According to a mean-field microkinetic model on optB88-vdW//rev-vdW-DF2 (worse than guessing on published processes), thermal ALD of Ir on Ir(111) from Ir(MeCp)(chd), then O3, then H2 (doses: 10 Pa for 2 s then 100 Pa for 10 s then 100 Pa for 10 s, with 5 s purges, chd: 1,3-cyclohexadiene) (remark: this model missed its lab check; the model has no sink for the precursor's carbon, so any that stays limits growth; no sign that the precursor is stable; near this end, the outcome rests on a by-product's vapour pressure, which is very unsure) has an atomic layer deposition window, upper temperature (scanned 50–400 °C) of 375 °C.
At the a mean-field microkinetic model on RPBE//rev-vdW-DF2 (worse than guessing on published processes) level, thermal ALD of Ru films on a Ru(0001) substrate by alternating pulses of Ru(η4-C4H6)(η6-C6H5Et) and H2O (doses: 10 Pa for 2 s then 100 Pa for 10 s, with 5 s purges, PhEt: ethylbenzene) (remark: this model missed its lab check; the precursor already loosens a ligand as it lands; the model has no sink for the precursor's carbon, so any that stays limits growth; no sign that the precursor is stable) shows an atomic layer deposition window, upper temperature (scanned 50–400 °C) of 400 °C.
According to a mean-field microkinetic model on rev-vdW-DF2 (worse than guessing on published processes), the CpRh(CO)2/purge/SiH3Cl/purge sequence for thermal RhSi ALD on MnP-structured RhSi(011) with Si termination (cell axes b < a < c) (doses: 10 Pa for 2 s then 100 Pa for 10 s, with 5 s purges) (remark: this model missed its lab check; the model has no sink for the precursor's carbon, so any that stays limits growth; no sign that the precursor is stable; some by-products' volatility is assumed; rests on which adsorbates are assumed to crowd each other; the precursor may go on decomposing, so the real window may end far lower; the film may be impure) has an atomic layer deposition window, upper temperature (scanned 50–400 °C) of 400 °C.
At the a mean-field microkinetic model on optB88-vdW//rev-vdW-DF2 (worse than guessing on published processes) level, thermal ALD of Rh on Rh(211) from [RhCl(CO)2]2, then O3, then H2 (doses: 10 Pa for 2 s then 100 Pa for 10 s then 100 Pa for 10 s, with 5 s purges) (remark: this model missed its lab check; every site acts as a step edge in the model; the model has no sink for the precursor's carbon, so any that stays limits growth; no sign that the precursor is stable) shows an atomic layer deposition window, upper temperature (scanned 50–400 °C) of 200 °C.
At the a mean-field microkinetic model on r²SCAN+rVV10//rev-vdW-DF2 (worse than guessing on published processes) level, thermal-mode ALD Mo on Mo(110) (precursor: MoF5, co-reactant: H2) (doses: 10 Pa for 2 s then 100 Pa for 10 s, with 5 s purges) (remark: this model missed its lab check; near this end, growth that counts as self-limited may still rise with the dose) shows an atomic layer deposition window, upper temperature (scanned 50–400 °C) of 400 °C.
According to a mean-field microkinetic model on optB88-vdW//rev-vdW-DF2 (worse than guessing on published processes), thermal ALD of CoSi on Co/Si-terminated CoSi(100) from Co(iPr-dad)2, then Si2Cl6, then H2 (doses: 10 Pa for 2 s then 100 Pa for 10 s then 100 Pa for 10 s, with 5 s purges, iPr-dad: 1,4-diisopropyl-1,4-diazabutadiene) (remark: this model missed its lab check; growth from the precursor alone may be false; the model has no sink for the precursor's carbon, so any that stays limits growth; no sign that the precursor is stable; some by-products' volatility is assumed) has an atomic layer deposition window, upper temperature (scanned 50–400 °C) of 275 °C.
According to a mean-field microkinetic model on optB88-vdW//rev-vdW-DF2 (worse than guessing on published processes), thermal ALD of RuSi on Ru/Si-terminated CsCl-type RuSi(110) from Ru(dmbd)(CO)3, then SiCl4, then H2 (doses: 10 Pa for 2 s then 100 Pa for 10 s then 100 Pa for 10 s, with 5 s purges, dmbd: 2,3-dimethylbutadiene) (remark: this model missed its lab check; growth from the precursor alone may be false; the model has no sink for the precursor's carbon, so any that stays limits growth; no sign that the precursor is stable; some by-products' volatility is assumed) has an atomic layer deposition window, upper temperature (scanned 50–400 °C) of 350 °C.